Computed values

In on Hf's site near the interface of amorphous HfO2 on amorphous In2O3 (1.3 Å into the amorphous HfO2 from interface 1, at a site bonded to 6 O) was studied in HISS (remark: one site in one model; shallow levels aren't counted), where its stable defect charge at EF − EV = 0, with EV that of a-In2O3 equals 1 e and its most stable charge state when EF lies at the CBM of a-In2O3 equals -1 e.